Calculated properties

[DFT (r2SCAN)] interstitial F at the asymmetric 52.2° grain boundary (3 -4 0)/(2 -11 10) (Σ75) in fcc Cu, site ranked 33 of 62 from the most stable by a learned potential, 1.04 solute atoms per nm² (remark: the solute changed the boundary's structure): minimum F-Cu internuclear distance = 2.00 Å, q_Bader(F solute) = -0.76 e, Voronoi cell volume of the F solute = 11.6 Å3